First-principles data

Task: estimate the r2SCAN+rVV10 result for an aminated monoclinic HfO2(001) slab (bridging NH2: 3.8 nm⁻², bridging OH: 3.8 nm⁻²) with 1.9 HCl nm⁻² adsorbed (1.05 nm² cell) (remark: a rebuilt layer, which a real surface needn't reach; from a provisional projection; the starting surface has a lower form).
Answer: ICOHP(Cl-Hf), mean for added Cl bonded to 2 Hf -2.65 eV and average Cl–Hf ICOBI of added Cl atoms coordinated to 2 Hf 0.38